Simulation summary

TiSiO4 (space group P2, monoclinic), uniaxial [010] strain of -1.2% by r2SCAN meta-GGA (remark: doubtful) -> harmonic mean of the directional hole effective masses 2.161 mₑ
W2Mo2Se3Te5 (space group P3m1, trigonal), under biaxial strain of -0.8% in the (0001) plane by GLLB-SC -> calculated band gap 0.35 eV
ZnTaO3 (space group Pm-3m, cubic) by vdW-DF -> density of states N(E) averaged over approximately EF ± 0.2 eV 0.393 states/eV per atom, Hill-averaged shear modulus GH 63.28 GPa, aggregate Young's modulus Y (VRH) 171.0 GPa, second-order elastic constant C11 373.9 GPa, second-order elastic constant C12 100.9 GPa, second-order elastic constant C44 35.64 GPa
AgCuCl2 (space group P3m1, trigonal), under biaxial strain of +2.4% in the (0001) plane by GFN1-xTB (tight binding) -> V/N 24.2 Å3/atom
SbSBr (space group Pnma) by PBE+D3(BJ) -> conduction-band effective mass 0.37 mₑ
CdZnSSe (space group P3m1, trigonal) by GGA-PBEsol -> harmonic mean of the directional hole effective masses 0.294 mₑ
LaScS3 (space group R3m, rhombohedral), 4.5 GPa by GGA-PBE -> lattice parameter a 6.702 Å, length of lattice vector c 8.903 Å, theoretical density 4.028 g/cm3, nearest-neighbor distance averaged over all atoms 2.510 Å, mean distance d_avg of the 6 nearest atoms from the Sc site 2.440 Å
ZrGe2SiO8 (space group Imm2, orthorhombic) by r2SCAN meta-GGA -> enthalpy of formation -2.43 eV per atom